First-principles data

According to RPBE at r2SCAN's lattice, B on Si's site next to interstitial C in diamond cubic Si [Fd-3m] (charge 0, C2v symmetry, local vibrational mode: the 3rd highest of 4, an asymmetric Si-B-Si stretch) has a harmonic mode frequency ω (64-site supercell, Brillouin zone sampled at one point) of 671 1/cm.